First-principles data

* CaPb intermetallic [No. 123], (110) face, t_film = 10.1 Å: r2SCAN+SOC (remark: doubtful) DOS within ~0.2 eV of EF 0.387 states/eV per atom
* γ-brass Ag9In4, neutral silver antisite on the indium site (Ag_In) (9-fold site), Ag-rich limit, 52-atom supercell: GGA-PBEsol (remark: doubtful) ΔEf -0.21 eV
* hafnium nickel silicide HfNiSi3 [No. 65], (100) face, t_film = 7.7 Å: HISS DOS within ~0.2 eV of EF 0.237 states/eV per atom
* Ba3Cu2O6 [I4/mmm], (101) surface, 3.8 Å film: GGA-PBEsol DOS within ~0.2 eV of EF 0.875 states/eV per atom
* lanthanum tin oxide La5Sn2O12 [No. 12], neutral vacant oxygen site (Va_O) (site 1 of 4), periodic cell with 38 atoms: GGA-PBEsol DOS within ~0.4 eV of EF 0.000 states/eV per atom
* silver copper aluminum telluride AgCuAl2Te4 [No. 82], bismuth-on-tellurium substitution (Bi_Te), 1 in every 16 substituted: GGA-PBEsol calculated largest energy gap near the Fermi level 0.774 eV, calculated energy gap between occupied and unoccupied states 0.000 eV
* BaSrMgPd intermetallic [No. 160], (11-20) face, t_film = 11.4 Å: AM05 work function φ 1.71 eV
* ordered In0.8Al0.2N [No. 8]: PET-MAD-S 1.6 (machine-learned potential) arithmetic mean of the Voigt and Reuss shear moduli 66.25 GPa, Hill Young's modulus EH 173.1 GPa, Poisson's ratio (Voigt–Reuss–Hill average) 0.306, empirically estimated Vickers hardness 10.00 GPa, polycrystalline longitudinal sound velocity 6.081 km/s, transverse wave speed cT in a polycrystalline solid 3.214 km/s
* CuAu-I-type PtMn, palladium-on-manganese substitution (Pd_Mn), 1 in every 16 substituted: HSE (remark: not the ground state) DOS within ~0.4 eV of EF 0.245 states/eV per atom, spin polarisation of the electronic states near the Fermi level -19.21 %, net spin magnetization integrated over the cell 69.83 Bohr magnetons, maximum site-projected spin moment 4.337 Bohr magnetons
* In3P2As [No. 9], (010) face, t_film = 18.9 Å: LDA ionization potential (IP) 5.13 eV
* TiW3 [R-3m], (0001) surface, 5.5 Å film: GGA-PBEsol DOS within ~0.2 eV of EF 1.155 states/eV per atom
* HfNbIn intermetallic [No. 107], (110) face, t_film = 22.6 Å: OFR2 DOS within ~0.2 eV of EF 1.259 states/eV per atom